With HISS, we obtain for the Co<sub>i</sub> defect in c-silicon (total spin moment of 2 μB in the +1 charge state and 1 μB in the 0 charge state) (remark: the spin is unsure; a lower electronic state was found; one charge would lose its carrier to a band; such values missed their lab check) a 0 K emission peak width (FWHM) for capture of a VBM hole by the 0 charge state of 0.19 eV.

With HSE06 hybrid DFT, we obtain for interstitial Mo in monoclinic HfO2 (P21/c) (net spin 0 μB at charge 0 and 1 μB at charge -1, in a metastable form at charge 0) (remark: a lower electronic state was found; the host also self-traps holes; such values missed their lab check) a 0 K emission peak width (FWHM) for capture of a VBM hole by the -1 charge state of 0.39 eV.

With HSE06 hybrid DFT, we obtain for the C<sub>Si</sub>–H<sub>i</sub> center in β-silicon nitride (P6<sub>3</sub>/m) (M<sub>tot</sub> = 1 μ_B at q = 0, M<sub>tot</sub> = 0 μ_B at q = -1, metastable state at q = -1) (remark: one charge is never the lowest (negative U); it has rearranged away from the named sites; such values missed their lab check) a 0 K emission peak width (FWHM) for capture of a VBM hole by the -1 charge state of 0.88 eV.

Calculations on the F<sub>C</sub>–V<sub>Si</sub> center in 4H-silicon carbide (P6<sub>3</sub>mc) (on the hexagonal site of Si and the quasi-cubic site of C, magnetic moment 2 μB at charge +1 and 1 μB at charge 0, metastable configuration at charge 0) with r2SCAN meta-GGA (remark: such values missed their lab check) yield a 0 K emission peak width (FWHM) for capture of a VBM hole by the 0 charge state of 0.36 eV.

With DD-r2SCAN, we obtain for Na on Ga's site in wurtzite GaN (P63mc) (net spin 1 μB at charge -1 and 0 μB at charge -2) (remark: such values missed their lab check) a 0 K emission peak width (FWHM) for capture of a CBM electron by the -1 charge state of 0.43 eV and a 0 K emission peak width (FWHM) for capture of a VBM hole by the -2 charge state of 0.36 eV.